## NiNbS4 (P-6m2), ε_biax = -1.2% in the (0001) plane
PBE+D3(BJ) results
volume: 17.3 Å³ per atom

## In2Ga3Al3N8 (Pm), Pm site ordering, fraction of unlike pairs = 53%
GGA-PBEsol results
energy per atom referenced to the Pm-ordered phase with 60% unlike pairs: -0.335 meV atom⁻¹

## SnZnO2 (P4mm)
SCAN results
remark: doubtful
orientationally averaged effective hole mass (harmonic average): 1.102 m_0

## Ga2AlP3 (I-4m2), at p = 2 GPa
PBE0@PBE results
calculated band gap Eg: 2.89 eV

## WAl3 (I4/mmm)
GGA-PBEsol results
density of states within about 0.2 eV of the Fermi energy: 0.668 states/eV per atom
mean magnitude of the group velocity on the Fermi surface: 3.781 10⁵ m/s

## Ba2TiNbO6 (P4/mmm)
PET-OMat-S (machine-learned potential) results
volume: 13.8 Å³ per atom

## copper dialuminide (CuAl2) (I4/mmm)
rev-vdW-DF2 results
density of states within about 0.2 eV of the Fermi energy: 0.347 states/eV per atom
mean magnitude of the group velocity on the Fermi surface: 11.53 10⁵ m/s

## Ga8P3NAs4 (R3m), +1.5% biaxial strain in the (0001) plane
GGA-PBE results
remark: doubtful: it includes the strain energy of another functional's geometry
strain energy per atom: -4.869 meV atom⁻¹

## AsSbSTe2, sheet, +3% biaxial strain in its plane
AM05 results
remark: doubtful
ionisation energy: 5.86 eV

## Ga2TeSe, two-dimensional crystal, +2% in-plane uniaxial strain perpendicular to the shortest lattice vector
HSE06@PBE results
remark: doubtful
ionisation energy: 5.90 eV

## La2Sc2PbSi (I4mm)
PET-OMAD-S (machine-learned potential) results
single-crystal elastic constant C44: 5.42 GPa
isotropic Poisson ratio (VRH): 0.341

## BAl7N8 (Pm)
GLLB-SC results
calculated direct band gap: 6.540 eV

## ScGaP2O8 (P-4), +2% biaxial strain in the (001) plane, other dimensions held
GGA-PBEsol results
calculated direct band gap: 4.954 eV

## HfSnTe3S (Pm), strained +3% in shear between [010] and [100]
r2SCAN+D3(BJ) results
remark: doubtful
density of states within about 0.2 eV of the Fermi energy: 0.191 states/eV per atom

## LiNbO3 (C2/m)
LDA results
shortest Nb nearest-neighbor distance: 1.936 Å

## ScC2 (P6/mmm), using the ScB2 cell parameters
GGA-PBEsol results
mean nearest-neighbor separation: 2.041 Å
average of the 3 shortest interatomic distances from the C site: 1.806 Å

## VAl3O6 (R3), ε_biax = -2% in the (0001) plane
GGA-PBE results
strain perpendicular to the (0001) plane: 1.313 %

## CsCl-type LaMg, ε_biax = +1% in the (110) plane
GGA-PBEsol results
remark: without LO-TO splitting
highest-frequency Γ mode without LO–TO splitting: 203 1/cm

## PdNi3Si4 (Pm), +0.5% uniaxial strain along [100]
GGA-PBE results
volume: 13.0 Å³ per atom

## Nb2WTaO8 (Pmmm)
PET-OMat-S (machine-learned potential) results
remark: doubtful: it relaxed to a cell whose proportions differ from the given one's by over 8%
Voigt–Reuss–Hill shear modulus: 84.36 GPa
E_VRH: 223.3 GPa

## SnHfS4 (Cmmm)
MACE-MPA-0 (machine-learned potential) results
ΔHf: -0.83 eV/atom

## MgCo2 (P6_3/mmc), FM
rSCAN results
calculated band gap Eg: 0.00 eV

## Mn4BO7 (P6_3)
PBE+U results
volume: 10.8 Å³ per atom

## AlBNSb (P-6m2)
PBE+D3(BJ) results
remark: doubtful: the gap is so narrow that the bands may be crossed or inverted
calculated direct band gap: 0.287 eV

## TiO2 (P3221)
r²SCAN results
energy difference ΔE with respect to the P3121 phase: -0.01 meV atom⁻¹

## HfTi2N3 (P-3m1)
PET-MAD-S 1.6 (machine-learned potential) results
Voigt–Reuss–Hill shear modulus: 147.9 GPa
E_VRH: 368.5 GPa
single-crystal elastic constant C11: 423.9 GPa
single-crystal elastic constant C12: 130.2 GPa
single-crystal elastic constant C13: 166.9 GPa
single-crystal elastic constant C33: 398.9 GPa

## Li2TaNbO6 (R-3)
LDA results
ΔHf: -3.14 eV/atom

## OsGe (P2_13), ε_biax = -0.8% in the (111) plane
GGA-PBE results
volume: 15.0 Å³ per atom

## BaLaAlO4 (I4mm)
GGA-PBEsol results
single-crystal elastic constant C13: 104.2 GPa
single-crystal elastic constant C33: 233.9 GPa
single-crystal elastic constant C44: 63.33 GPa
isotropic Poisson ratio (VRH): 0.291
polycrystalline P-wave velocity: 6.094 km s⁻¹
transverse sound velocity vt of the polycrystalline aggregate: 3.310 km s⁻¹

## Ge2SSe (P21/m)
LDA results
electron effective mass: 0.18 m_0

## Sc5GaN6 (P-6m2)
GGA-PBEsol results
calculated direct band gap: 1.540 eV

## MnSbSe2I (C2/m), FM
mBJ results
magnetic moment: 1.00 μ_B/atom